{"formula": "gaseous OsI3⁺", "case": "triplet, cation of: osmium triiodide", "xc": "ωB97X-D3(BJ)", "charge on the Os atom from Hirshfeld population analysis (HPA) [e]": 0.16, "Hirshfeld charge per I atom [e]": 0.28, "Hirshfeld spin population ρ_spin(Os)": 1.48, "Hirshfeld spin population on each I atom": 0.17}
{"formula": "gaseous OsF3", "case": "name: osmium trifluoride", "xc": "ωB97X-D3(BJ)", "charge on the Os atom from Hirshfeld population analysis (HPA) [e]": 0.58, "minimum Hirshfeld atomic charge q(F) [e]": -0.20, "maximum Hirshfeld partial charge among the F atoms [e]": -0.19, "Hirshfeld spin population ρ_spin(Os)": 2.49, "minimum stockholder (Hirshfeld) spin population at an individual F atom": 0.14, "max. Hirshfeld spin on any one F atom": 0.19}
{"formula": "gaseous OsBr3⁺", "case": "triplet, cation of: osmium tribromide", "xc": "ωB97X-D3(BJ)", "charge on the Os atom from Hirshfeld population analysis (HPA) [e]": 0.34, "Hirshfeld charge per Br atom [e]": 0.22, "Hirshfeld spin population ρ_spin(Os)": 1.50, "Hirshfeld spin population on each Br atom": 0.17}
{"formula": "gaseous OsF5⁻", "case": "quintet, anion of: osmium pentafluoride", "xc": "ωB97X-D3(BJ)", "charge on the Os atom from Hirshfeld population analysis (HPA) [e]": 0.54, "minimum Hirshfeld atomic charge q(F) [e]": -0.37, "maximum Hirshfeld partial charge among the F atoms [e]": -0.29, "Hirshfeld spin population ρ_spin(Os)": 3.10, "minimum stockholder (Hirshfeld) spin population at an individual F atom": 0.15, "max. Hirshfeld spin on any one F atom": 0.29}
{"formula": "gaseous OsF6⁺", "case": "doublet, cation of: osmium hexafluoride", "xc": "ωB97X-D3(BJ)", "charge on the Os atom from Hirshfeld population analysis (HPA) [e]": 1.11, "minimum Hirshfeld atomic charge q(F) [e]": -0.03, "maximum Hirshfeld partial charge among the F atoms [e]": 0.01, "Hirshfeld spin population ρ_spin(Os)": 0.64, "minimum stockholder (Hirshfeld) spin population at an individual F atom": -0.02, "max. Hirshfeld spin on any one F atom": 0.10}
{"formula": "gaseous OsS3⁻", "case": "doublet, anion of: osmium trisulfide", "xc": "ωB97X-D3(BJ)", "charge on the Os atom from Hirshfeld population analysis (HPA) [e]": 0.01, "minimum Hirshfeld atomic charge q(S) [e]": -0.36, "maximum Hirshfeld partial charge among the S atoms [e]": -0.29, "Hirshfeld spin population ρ_spin(Os)": 0.49, "minimum stockholder (Hirshfeld) spin population at an individual S atom": -0.11, "max. Hirshfeld spin on any one S atom": 0.31}
{"formula": "gaseous OsF4⁻", "case": "quartet, anion of: osmium tetrafluoride", "xc": "ωB97X-D3(BJ)", "charge on the Os atom from Hirshfeld population analysis (HPA) [e]": 0.27, "Hirshfeld charge per F atom [e]": -0.32, "Hirshfeld spin population ρ_spin(Os)": 2.47, "Hirshfeld spin population on each F atom": 0.13}
{"formula": "gaseous OsO2F2⁻", "case": "doublet, anion of: difluorodioxoosmium", "xc": "ωB97X-D3(BJ)", "charge on the Os atom from Hirshfeld population analysis (HPA) [e]": 0.41, "Hirshfeld charge per O atom [e]": -0.35, "Hirshfeld charge per F atom [e]": -0.35, "Hirshfeld spin population ρ_spin(Os)": 0.65, "Hirshfeld spin population on each O atom": 0.12, "Hirshfeld spin population on each F atom": 0.05}
{"formula": "gaseous OsI2⁻", "case": "quartet, anion of: osmium diiodide", "xc": "ωB97X-D3(BJ)", "charge on the Os atom from Hirshfeld population analysis (HPA) [e]": -0.26, "Hirshfeld charge per I atom [e]": -0.37, "Hirshfeld spin population ρ_spin(Os)": 2.67, "Hirshfeld spin population on each I atom": 0.16}
{"formula": "gaseous OsOCl⁺", "case": "triplet, cation of: chlorooxoosmium", "xc": "ωB97X-D3(BJ)", "remark": "a ground state's spin is unsure", "charge on the Os atom from Hirshfeld population analysis (HPA) [e]": 0.89, "charge on the O atom from Hirshfeld population analysis (HPA) [e]": -0.03, "charge on the Cl atom from Hirshfeld population analysis (HPA) [e]": 0.15, "Hirshfeld spin population ρ_spin(Os)": 1.75, "Hirshfeld spin population ρ_spin(O)": 0.12, "Hirshfeld spin population ρ_spin(Cl)": 0.13}
{"formula": "gaseous OsBr⁺", "case": "quintet, cation of: osmium monobromide", "xc": "ωB97X-D3(BJ)", "charge on the Os atom from Hirshfeld population analysis (HPA) [e]": 0.82, "charge on the Br atom from Hirshfeld population analysis (HPA) [e]": 0.18, "Hirshfeld spin population ρ_spin(Os)": 3.58, "Hirshfeld spin population ρ_spin(Br)": 0.42}